Relaxed structures from a DFT study of Sb on Ga's site in GaP (F-43m)

They can include metastable forms, forms that only their symmetry keeps from distorting, and reference structures, such as a clean host or a free molecule. Many lattices were held, and may come from another functional. Learned potentials proposed many of the starting structures, and made any amorphous part.

A supercell with the defect (107 Ga, 108 P and 1 Sb atoms), relaxed in r2SCAN:
216
Lattice="0 0 16.3558 0 16.3559 0 -16.3559 0 0" pbc="T T T"
Ga -8.179 2.727 0
Ga -2.69 2.69 0.046
Ga -5.433 5.433 0.006
Ga -16.35 5.464 0.006
Ga -10.866 5.487 0
Ga -2.727 8.179 0
Ga -5.486 10.866 0
Ga -5.464 16.35 0.006
Sb -16.137 16.136 0.22
P -15.019 12.308 1.337
P -12.308 15.019 1.337
P -9.543 1.365 1.362
P -4.115 1.365 1.378
P -12.208 4.144 1.372
P -6.822 4.094 1.366
P -1.365 4.114 1.378
P -14.988 6.821 1.368
P -9.528 6.838 1.371
P -4.094 6.822 1.366
P -6.838 9.528 1.371
P -1.365 9.543 1.362
P -12.276 9.554 1.36
P -4.144 12.207 1.373
P -9.554 12.276 1.36
P -6.821 14.988 1.368
P -14.842 1.66 1.515
P -1.661 14.841 1.515
Ga -8.182 0.002 2.728
Ga -13.614 0.061 2.742
Ga -10.89 2.737 2.732
Ga -5.468 2.737 2.737
Ga -13.624 5.461 2.732
Ga -8.178 5.461 2.731
Ga -2.737 5.468 2.737
Ga -10.91 8.191 2.726
Ga -5.461 8.178 2.731
Ga -0.002 8.182 2.728
Ga -13.651 10.932 2.705
Ga -8.192 10.91 2.726
Ga -2.737 10.89 2.732
Ga -5.461 13.624 2.732
Ga -0.06 13.614 2.742
Ga -10.932 13.651 2.705
Ga -2.828 0.016 2.805
Ga -0.016 2.829 2.805
P -15.019 15.019 4.048
P -12.239 1.381 4.117
P -6.823 1.364 4.098
P -1.374 1.374 4.09
P -14.983 4.144 4.148
P -9.532 4.098 4.098
P -4.094 4.094 4.094
P -12.263 6.826 4.093
P -6.816 6.816 4.098
P -1.364 6.823 4.098
P -9.548 9.548 4.09
P -4.098 9.532 4.098
P -14.996 9.554 4.08
P -1.381 12.239 4.117
P -12.281 12.281 4.075
P -6.826 12.263 4.093
P -9.554 14.996 4.08
P -4.144 14.983 4.148
Ga -0.007 0.007 5.449
Ga -13.63 8.192 5.446
Ga -10.914 10.914 5.442
Ga -8.192 13.63 5.446
Ga -13.651 13.651 5.424
Ga -10.889 0.007 5.467
Ga -5.486 0 5.489
Ga -13.624 2.737 5.466
Ga -8.175 2.732 5.461
Ga -2.732 2.733 5.461
Ga -10.902 5.459 5.454
Ga -5.453 5.454 5.462
Ga 0 5.487 5.49
Ga -8.182 8.182 5.453
Ga -2.732 8.175 5.461
Ga -5.459 10.902 5.454
Ga -0.007 10.889 5.467
Ga -2.737 13.624 5.466
P -14.994 1.365 6.813
P -9.526 1.367 6.83
P -4.094 1.366 6.822
P -12.258 4.098 6.824
P -6.808 4.088 6.827
P -1.366 4.094 6.822
P -14.985 6.838 6.828
P -9.538 6.817 6.818
P -4.087 6.808 6.827
P -12.265 9.548 6.808
P -6.817 9.538 6.818
P -1.367 9.526 6.83
P -14.996 12.276 6.802
P -9.548 12.266 6.808
P -4.098 12.258 6.824
P -12.276 14.996 6.802
P -6.838 14.985 6.828
P -1.365 14.994 6.813
Ga -13.628 0.002 8.174
Ga -8.166 0.002 8.19
Ga -2.727 0 8.177
Ga -10.895 2.732 8.181
Ga -5.445 2.726 8.192
Ga 0 2.727 8.177
Ga -2.726 5.445 8.192
Ga -13.625 5.461 8.178
Ga -8.174 5.453 8.182
Ga -10.903 8.182 8.174
Ga -5.453 8.174 8.182
Ga -0.002 8.166 8.19
Ga -13.63 10.91 8.164
Ga -8.182 10.903 8.174
Ga -2.732 10.895 8.181
Ga -10.91 13.63 8.164
Ga -5.461 13.625 8.178
Ga -0.002 13.628 8.174
P -12.258 1.364 9.533
P -1.361 1.361 9.54
P -14.99 4.094 9.534
P -9.529 4.088 9.548
P -12.258 6.816 9.54
P -6.808 6.808 9.548
P -14.985 9.528 9.518
P -9.538 9.538 9.539
P -4.087 9.529 9.548
P -12.263 12.263 9.53
P -6.816 12.258 9.54
P -1.364 12.258 9.533
P -14.988 14.988 9.535
P -9.528 14.985 9.518
P -4.094 14.99 9.534
P -6.797 1.359 9.559
P -4.078 4.078 9.561
P -1.359 6.797 9.559
Ga -10.867 0 10.87
Ga -13.619 2.737 10.888
Ga -8.164 2.726 10.911
Ga -2.713 2.713 10.923
Ga -16.35 5.433 10.923
Ga -5.444 5.444 10.912
Ga -10.894 5.454 10.903
Ga -13.625 8.178 10.895
Ga -8.174 8.174 10.903
Ga -2.726 8.163 10.911
Ga -10.902 10.902 10.897
Ga -5.453 10.894 10.902
Ga 0 10.866 10.869
Ga -13.624 13.624 10.895
Ga -8.178 13.625 10.895
Ga -2.737 13.619 10.888
Ga -16.35 16.35 10.892
Ga -5.433 16.35 10.923
P -14.978 1.365 12.241
P -14.983 12.207 12.212
P -12.208 14.983 12.212
P -1.365 14.978 12.241
P -4.052 1.341 12.303
P -9.534 1.366 12.262
P -12.262 4.094 12.262
P -6.795 4.078 12.278
P -1.341 4.053 12.303
P -14.99 6.822 12.262
P -9.529 6.808 12.268
P -4.078 6.795 12.278
P -12.258 9.532 12.258
P -6.808 9.529 12.268
P -1.366 9.534 12.261
P -9.532 12.258 12.258
P -4.094 12.262 12.262
P -6.822 14.99 12.262
Ga -13.551 0.016 13.528
Ga -0.016 13.55 13.527
Ga -8.179 0 13.628
Ga -10.896 2.732 13.624
Ga -5.433 2.713 13.643
Ga -8.164 5.445 13.63
Ga -2.713 5.433 13.643
Ga -13.619 5.468 13.619
Ga -10.895 8.175 13.624
Ga -5.445 8.163 13.63
Ga 0 8.179 13.628
Ga -13.624 10.89 13.619
Ga -8.175 10.895 13.624
Ga -2.732 10.895 13.623
Ga -10.89 13.624 13.619
Ga -5.468 13.619 13.619
Ga -16.309 2.69 13.666
Ga -2.69 16.309 13.666
P -14.841 14.841 14.695
P -12.267 1.374 14.982
P -6.816 1.361 14.995
P -14.978 4.114 14.991
P -9.534 4.094 14.99
P -4.052 4.052 15.014
P -12.258 6.823 14.992
P -6.797 6.797 14.997
P -1.361 6.816 14.995
P -14.994 9.543 14.991
P -9.526 9.526 14.989
P -4.094 9.534 14.99
P -12.239 12.239 14.974
P -6.823 12.258 14.992
P -1.374 12.266 14.982
P -9.543 14.994 14.991
P -4.114 14.978 14.991
P -1.287 1.287 15.069
Ga -10.907 0.007 16.349
Ga -13.551 2.828 16.34
Ga -10.889 10.889 16.349
Ga -0.007 10.907 16.349
Ga -13.614 13.614 16.295
Ga -2.829 13.55 16.34
Ga -13.628 8.182 16.354
Ga -8.166 8.166 16.353
Ga -8.182 13.628 16.354
